Within r2SCAN + T-matrix and Boltzmann transport, Be_In in bixbyite indium sesquioxide [Ia-3] (1×10²⁰ cm⁻³ of Be_In defects with charge +3, C2 host site, relaxed off-site configuration, phonon scattering by free carriers ignored) (remark: this method missed its lab check on dopants that give free carriers; the defect's scattering is probably a little low) is found to have a κ_lat at 300 K with the defect modeled as a pure force-constant perturbation of 9.97 W/mK. Within HSE06 (partly with r2SCAN force constants) + T-matrix and Boltzmann transport, Ag_Si in 4H-carborundum (hexagonal Si position in the 4H lattice, charge q = -1, 2 unpaired e⁻, free-carrier scattering omitted, directional avg.) (remark: the same calculation in r2SCAN missed its lab check on dopants that give free carriers; the defect's scattering is probably a little low; leaves out scattering by the defect's spin or reorientation; may not be converged in the phonon mesh; rough, as its electronic state depends on the k-points; the force constants are rough) is found to have a κ_lat(300 K) at a defect concentration of 1×10¹⁷ cm⁻³ of 465 W/mK, a lattice thermal conductivity at 300 K for a defect concentration of 1 × 10¹⁸ cm⁻³ of 422 W/mK, a κ_ph (T = 300 K, n_def = 1 × 10¹⁹ cm⁻³) of 287 W/mK and a lattice thermal conductivity at 300 K for a defect concentration of 1 × 10²⁰ cm⁻³ of 119 W/mK. A vanadium-for-indium substitution in IGZO [R3m] (ordered structure, charge state +1, 1 unpaired electron, free-carrier scattering neglected, defect concentration 1 × 10²⁰ cm⁻³) was studied in r2SCAN + T-matrix and Boltzmann transport (remark: this method missed its lab check on dopants that give free carriers; the defect's scattering is probably a little low; leaves out scattering by the defect's spin or reorientation; the change in the bonds probably reaches beyond the atoms calculated; the real, disordered material conducts heat much less well), where its 300 K lattice thermal conductivity k_⊥c equals 22.5 W/mK and its lattice thermal conductivity along the c axis at 300 K equals 15.3 W/mK.